DFT results

Crystal, Space group, Case, Theory, Remark, Result
Mo3SSe3Te2, -, 2D slab, PBEsol, doubtful, EA 3.85 eV
TaAlCa2O6, I4/m, -, GW (G0W0@PBEsol), -, calculated minimum direct band gap 6.131 eV